Simulation summary

When Te incorporated on the I sublattice in ZrIBr2 (No. 40) (site fraction 1/8) is calculated with MACE-MPA-0 (machine-learned potential) (remark: doubtful: it includes the strain energy of another functional's geometry), the substitution energy is 0.51 eV. When Zn substituting for In in Pd8In2Bi (Cmmm) (1 in 6) is calculated with DFT-HSE06, the substitution energy is 0.83 eV. When Ga incorporated on the Al sublattice in L12 Al3Ti (site fraction 1/48) is calculated with DFT-r2SCAN, the substitution energy is 0.06 eV. We ran DFT-r2SCAN on Sb incorporated on the Te sublattice (site 1 of 3) in Cd6STe5 (No. 21) (site fraction 1/20) and found that its substitution energy is 1.80 eV. We ran vdW-DF2 on I incorporated on the Br sublattice in PbCs2GeBr6 (No. 139) (site fraction 1/18) (remark: doubtful: it includes the strain energy of another functional's geometry) and found that its substitution energy is 0.56 eV. We ran DFT-r2SCAN on Zn incorporated on the Cu sublattice in CuSrAs (No. 194) (site fraction 1/8) and found that its substitution energy is 0.50 eV. When Ru incorporated on the Co sublattice in BiCoLa3 (No. 166) (site fraction 1/7) is calculated with PET-OMat-S (machine-learned potential), the substitution energy is -0.10 eV. We ran optB86b-vdW on Be incorporated on the Si sublattice in Hf2Si (No. 140) (site fraction 1/8) (remark: doubtful: it includes the strain energy of another functional's geometry) and found that its substitution energy is 2.01 eV.